{"compound": "ordered Ba₀.₅Sr₀.₅TiO₃", "space_group": "Fm3̄m", "system": "-2.4% isotropic strain within the (001) plane", "method": "GGA-PBE", "theoretical band gap [eV]": 1.8, "expt.": "Ba0.5Sr0.5TiO3 (alloy, Pm-3m): optical gap 3.2 eV (film, spin-coated at 8000 rpm on Si, annealed at 850 C, Tauc plot from reflectance)"}
{"compound": "AuBiO2", "space_group": "P4mm", "method": "PBE+D4", "ΔE_f [eV/atom]": -0.4}
{"compound": "Ni4TiSnO8", "space_group": "F-43m", "method": "GGA-PBEsol", "remark": "not the ground state", "ΔE_f [eV/atom]": -1.4}
{"compound": "YHF₂", "space_group": "P4/mmm", "method": "GGA-PBE", "remark": "doubtful", "lowest zone-center optical phonon frequency (negative if imaginary) [1/cm]": 86.38}
{"compound": "PbSnS₂", "space_group": "R3̄m", "method": "GGA-PBEsol", "D_calc [g/cm3]": 6.563, "mean distance to the closest neighbouring atom [Å]": 2.894, "a-axis lattice constant [Å]": 4.117, "lattice constant c [Å]": 20.17, "average distance from the S site to its 6 nearest neighbors [Å]": 2.911, "expt.": "PbSnS2 (teallite, GeS type, Pnma): density 6.501 g/cm³ (298 K, X-ray diffraction)"}
{"compound": "BeY₃PS₄", "space_group": "P4̄3m", "system": "in the BeSc₃PS₄ lattice", "method": "GGA-PBE", "mean distance to the closest neighbouring atom [Å]": 2.278, "average distance from the Y site to its 6 nearest neighbors [Å]": 2.687}
{"compound": "LiCuS₂", "space_group": "Pnnm", "system": "-4.5% isotropic strain within the (010) plane", "method": "GGA-PBEsol", "average volume per atom [Å3/atom]": 15}
{"compound": "NbVO5", "space_group": "Cm", "system": "+2.4% biaxial strain in the (010) plane", "method": "optB88-vdW", "strain energy per atom [meV atom⁻¹]": 9.084, "half-trace of the in-plane stress tensor (compression negative) [GPa]": 4.183}